First-principles data

[r2SCAN+rVV10] a 4-atom Mo cluster on bare CoSi2(111), ending in a Si-Co-Si trilayer, lowest heaped or upright form: closest Mo···Mo contact within the cluster = 2.44 Å, distance to the nearest surface Si atom = 2.44 Å, Bader net charge on the supported cluster (positive = electron-deficient) = 1.38 e, total Hirshfeld spin moment of the cluster = 0.5 μB, E_adh, frozen free-cluster reference (positive = bound) = 15.09 eV
[r2SCAN+rVV10] unsupported orthorhombic SnO2(001) film (α-PbO2 type, Pbcn, 7 cation layers), indices defined for lattice constants 4.7, 5.7, 5.2 Å, nothing adsorbed (remark: the same calculation in HSE06 missed its lab check; the k-mesh can miss a band edge): bulk-referenced ionization potential (average of the two surfaces) = 8.40 eV
[r2SCAN-D4//ωB97X-D3(BJ)] the gas-phase dissociation GeMe(NH2) → Ge(NH2) + CH3 (remark: not checked against measurements): ΔE_diss(0 K) = 2.54 eV
[transition-state theory on rev-vdW-DF2//r2SCAN+rVV10] clean Ru(0001), reaction CHO2* + H2 → HCOOH + H* at a full inhibitor layer of HCOOH (bound by HCOOH → CHO2* + ½ H2; 7.6 per nm²), 10 Pa gas pressure, 1.57 nm² cell (remark: r2SCAN+rVV10 missed its lab check on layers' densities and losses): log10 of net reaction events per site per second at 150 °C, disregarding competing reactions = -5.6, log10 of net reaction events per site per second at 250 °C, disregarding competing reactions = -4.1, log10 of net reaction events per site per second at 350 °C, disregarding competing reactions = -3.0, log10 of net reaction events per site per second at 450 °C, disregarding competing reactions = -2.3
[HSE06 on r2SCAN+rVV10 geometries] 7-layer stack of BN in Ab Bc Ca Ab Bc Ca Ab stacking, registry given bottom first, anions in caps (remark: not checked against measurements): VBM at K relative to the vacuum level above = -5.923 eV, fraction of the VBM state localized on layer 1 from the bottom = 100 %, fraction of the VBM state localized on layer 2 from the bottom = 0.00 %, fraction of the VBM state localized on layer 3 from the bottom = 0.00 %, fraction of the VBM state localized on layer 4 from the bottom = 0.00 %, fraction of the VBM state localized on layer 5 from the bottom = 0.00 %
[HSE06 on r2SCAN geometries] amorphous In-Ga-Zn oxide (In:Ga:Zn = 4:1:1), O atom (bonded to 3 In; 2.77 Å from the defect) at an O vacancy holding one H (charge -1; as H on metal; the missing O was bonded to 3 In and 1 Zn; nearest metals Ga at 1.7 Å, In at 1.7 Å, In at 2.5 Å, In at 2.9 Å and Zn at 3.2 Å) (remark: such values missed their lab check; a learned potential made the glass; metals trap two of the electrons, and in HSE06 such forms are almost never as stable as charge +1; the sign means little, as η is near 1): C_Q(¹⁷O) = 3.36 MHz
[r2SCAN+rVV10] rearranged form of bare C54-TiSi2(001), after adsorbing 7.7 H per nm², removal of one surface atom as SiH4(g), 1.57 nm² supercell (remark: not checked against measurements; a rebuilt layer, which a real surface needn't reach; an upper bound): E_rem, lowest value among the sites found, any ligands sourced from the surface = 1.88 eV
[PBEsol on HSE06 geometries] InGaZnO4 (IGZO) in P2/m, hydrogen–vacancy complex (H_{i}–V_{In}), Ga and Zn ordered in rows, charge -1, spin 1/2, on the In site with 6 O at a mean 2.19 Å, about Cs symmetry, nucleus: Zn with 5 O at 1.97 to 2.20 Å, 2.02 Å from the atom with the most spin (remark: the isotropic part lacks core polarization): isotropic part of the zinc-67 hyperfine coupling = -24.6 MHz, b(⁶⁷Zn) (hyperfine convention A∥ = a + 2b) = 6.52 MHz
[HSE06 on r2SCAN geometries] amorphous In-Ga-Zn oxide (In:Ga:Zn = 1:1:4), Ga atom (bonded to 4 O at 1.81 to 1.87 Å) (the lower in coupling of 2 such), defect-free, quenched sample 3 (remark: such values missed their lab check; a learned potential made the glass): ⁷¹Ga quadrupole coupling C_Q (eQV_zz/h) = -11.4 MHz
[scalar-relativistic r2SCAN] single gas-phase pair of neutral Na and Ar atoms, energetically most favorable electronic state identified: HOMO energy at 0.4 Å = -5.61 eV, HOMO energy at 0.45 Å = -4.98 eV, HOMO energy at 0.5 Å = -3.33 eV, HOMO energy at 0.6 Å = -3.73 eV, HOMO energy at 0.7 Å = -3.32 eV, HOMO energy at 0.8 Å = -2.98 eV
[harmonic transition-state theory on rev-vdW-DF2] reaction RhCp(CO)2* + O* → Rh(CO)2* + cyclo[CH(O)CHCHCHCH]* on Rh(111) precovered with 5.1 O per nm², supercell area of 1.57 nm² (remark: this method missed its lab check on clean surfaces' barriers; the barrier may be too low, as DFT didn't follow the whole path; DFT didn't follow the whole path; may be too fast, as any rise to the separated fragments isn't counted): log10 of the forward rate constant in s⁻¹ at 200 °C, per site at unit coverages = -11.1, log10 of the forward rate constant in s⁻¹ at 300 °C, per site at unit coverages = -6.8, log10 of the forward rate constant in s⁻¹ at 400 °C, per site at unit coverages = -3.8
[PBE0-D3(BJ)//ωB97X-D3(BJ)] gas-phase ligand exchange MoH2Cp2 + Al(C2H5)3 → MoH(C2H5)Cp2 + AlH(C2H5)2 (remark: not checked against measurements): Δ‡H at 298 K (singlet PES, referenced to separated reactants) = 134.4 kJ mol⁻¹